Calculated properties

Formula  Symmetry  Case  Theory  Result
Y3GeS2  Immm  -  r²SCAN  unscreened plasma frequency 4.10 eV; rms electron group velocity at E_F 7.66 ×10⁵ m/s; product of resistivity and mean free path 22.7 ×10⁻¹⁶ Ω m²; ω_p,min 3.80 eV; maximum plasma frequency 4.38 eV; ρ × λ (best axis) 20.6 ×10⁻¹⁶ Ω m²
Ti4FeN2  Cmcm  -  r²SCAN  N(E_F) 0.45 per eV per atom
Tm2Te3  Fddd  -  r2SCAN+rVV10  stiffness matrix element C11 63.6 GPa; stiffness matrix element C12 17.2 GPa; stiffness matrix element C13 26.6 GPa; stiffness matrix element C22 90.4 GPa; stiffness matrix element C23 14.0 GPa; stiffness matrix element C33 78.3 GPa
C24H20BrNO3  P1  -  r2SCAN+rVV10  electron effective mass for density of states calculations 4.9 mₑ; effective density of states for electrons at room temperature 2.7e+20 cm⁻³; energy distance from the lowest conduction band to the next 0.11 eV; hole effective mass 34 mₑ; m*_DOS,h 14 mₑ; hole effective density of states (Nv) at room temperature 1.3e+21 cm⁻³
In4Au3Ca2  Pnma  -  r²SCAN  stiffness matrix element C44 32.0 GPa; stiffness matrix element C55 18.8 GPa; stiffness matrix element C66 29.7 GPa
NpBaK2Se4  P2/m  -  r2SCAN+rVV10  saturation magnetisation μ_0M_s 0.13 T
VBaTlF6  P3m1  -  r2SCAN+U  m_e* 37.00 mₑ
Bi3Pd12Sb  P4/mmm  121Sb Mössbauer spectrum  r²SCAN  Sb IS vs. InSb 0.71 mm/s; eQV_zz(Sb) 0.44 mm/s
CsRbTlBr3  P21/m  -  HSE06  calculated smallest valence-to-conduction band separation at the same k-point 4.19 eV; calculated band-gap energy (incl. SOC) 3.90 eV; calculated minimum direct band gap with spin-orbit coupling 4.00 eV
IrInBaO6  P312  -  r²SCAN  magnitude of the In quadrupole coupling constant 104 MHz; position of the highest-frequency peak in the indium NQR spectrum 17.3 MHz; main component V_zz of the EFG tensor at O 6.75 ×10²¹ V/m²; asymmetry parameter of the electric field gradient at O 0.16; magnitude of the O quadrupole coupling constant 4.18 MHz; position of the highest-frequency peak in the oxygen NQR spectrum 1.25 MHz
Mg7La2  R-3m  -  r²SCAN  spectral width of the hyperbolic regime 0.00 eV; average interband dielectric loss factor ε″ over the 800–2500 nm band 45
CdPbF4  P4/mmm  -  r²SCAN  E_hull 21 meV/atom; cohesive energy (E_coh) 3.74 eV per atom; ρ 7.30 g/cm3; E_form (SOC) -2.439 eV per atom